A 2D sheet of rhombohedral indium gallium selenide InGaSe2 (#160) (N = 3 layers) was studied in PBE+D3 (remark: doubtful), where its electron affinity equals 4.86 eV. Sr3Zr2NbO9 (P-3m1) was studied in DFT-r2SCAN (remark: doubtful), where its density of electronic states g(E) within roughly 0.4 eV on either side of the Fermi level equals 0.199 states/eV per atom. Within DFT-PBE, the (100) surface plane of orthorhombic gallium aluminum nitride GaAlN2 (#31) (9.5 Å thick film) is found to have a γ_surf of 1.92 J m⁻². The (110) surface plane of monoclinic Fe-Ni compound Fe3Ni2 (#12) (3.8 Å thick film) was studied in DFT-PBEsol, where its average nearest-neighbor distance equals 2.298 Å, its geometric slab thickness excluding atomic radii equals 2.469 Å and its separation of the closest pair of atoms equals 2.285 Å. An O atom occupying a N lattice site (ON) in hexagonal tungsten molybdenum nitride WMoN2 (#194) (25% O-doped) was studied in DFT-PBEsol, where its density of electronic states g(E) within roughly 0.4 eV on either side of the Fermi level equals 0.460 states/eV per atom. Within SevenNet-0 (machine-learned potential), a Sn atom occupying a Ta lattice site (SnTa) in tetragonal tantalum silicide Ta2Si (#140) (1 of 16 replaced) is found to have a substitution energy of 1.98 eV. Within DFT-r2SCAN, the (100) surface plane of orthorhombic TiPtSiGe (#31) (3.6 Å thick film) is found to have a VBM depth below vacuum of 4.15 eV. Within PBEsol+D3, SiSeS (I212121) (remark: doubtful: it relaxed to a cell whose proportions differ from the given one's by over 8%) is found to have an incompressibility of 31 GPa. hexagonal Co-Cu compound CoCu (#187) was studied in DFT-PBEsol, where its density of electronic states g(E) within roughly 0.2 eV on either side of the Fermi level equals 1.060 states/eV per atom, its average electron speed at the Fermi level equals 3.017 10⁵ m/s, its spin polarization near the Fermi level equals -67.36 % and its maximum site-projected spin moment equals 1.563 μB. Al3In (I4/mmm) was studied in DFT-r2SCAN (remark: doubtful: it includes the strain energy of another functional's geometry), where its ΔHf equals 0.19 eV per atom. Within DFT-PBEsol, the (001) surface plane of cubic SnOS (#198) (5.7 Å thick film) is found to have a VBM depth below vacuum of 6.01 eV. Within DFT-PBEsol, orthorhombic niobium vanadium silicide Nb2VSi6 (#21) is found to have an incompressibility of 186 GPa. monoclinic GeSeS (#9) was studied in GLLB-SC (remark: doubtful), where its harmonic average of the effective mass of holes over crystal directions equals 2.170 m_0. Within DFT-PBEsol, the (100) surface plane of Pt2Mo-type VNi2 (#71) (5.0 Å thick film) is found to have a workfunction of 4.53 eV. Within DFT-r2SCAN, a (100) film of NiPt (about 9 Å thick ({111} on the underlying cubic axes), with Pd for the outermost Pt) is found to have a magnetic moment per atom of 0.62 Bohr magnetons per atom. Within DFT (LDA), the (11-20) surface of ScAlO3 (R3c) (7.6 Å film) is found to have a VBM depth below vacuum of 6.95 eV.